Calculated properties

Task: estimate the r²SCAN+rVV10 result for the band of the skeletal bend at N bonded to two C and Hf (mixed with the Hf-N stretch of N bonded to two C and Hf; the higher in wavenumber of 2 such; one mode per cell) at the reacting site after the step O-H* + Hf(NEtMe)4 → O-Hf(NEtMe)3* + HNEtMe on hydroxylated α-cristobalite SiO2(101) (single silanols, 4.9 OH/nm²) (1.6 nm² cell) (remark: not checked against measurements; the product may have lower forms).
Answer: integrated IR absorption intensity per cell, polarised along the surface normal 0.1 km/mol

Q: What does r²SCAN with HSE06 band edges give for Ge on In's site in ZnInGaO4 (R3m) (with the pure elements as reservoirs) (remark: not checked against measurements)?
A: The formation energy (E_F = E_g/2) is -0.25 eV and the favored charge state for the Fermi level at the gap center is 1 e.

Q: What does LAK on r²SCAN geometries give for an O atom (bonded to 4 Ga; to 3 Ga without the defect; 3.70 Å from the defect) at an O vacancy holding two H (charge +2; as one H on metal and a hydroxyl; the missing O was bonded to 3 Ga; nearest metals Ga at 1.8 Å, Ga at 1.9 Å, Ga at 2.2 Å, Ga at 2.8 Å and Ga at 2.9 Å) in amorphous Ga2O3 (remark: such values missed their lab check; a learned potential made the glass)?
A: The nuclear quadrupole coupling constant C_Q of ¹⁷O is -2.95 MHz.

Task: estimate the HSE06 (partly with r²SCAN force constants) + T-matrix and Boltzmann transport result for a beryllium substitutional on hafnium (BeHf) in monoclinic HfO2 (P2_1/c, no. 14) (charge -2, Be relaxed off the site, like an interstitial beside a vacancy, no free-carrier scattering, 1e20 defects/cm³, averaged over directions) (remark: the same calculation in r2SCAN missed its lab check on dopants that give free carriers; the host's anharmonic force constants fit less well than usual).
Answer: lattice thermal conductivity κ_L at 300 K in the mass-only approximation for defect scattering 12.2 W/m-K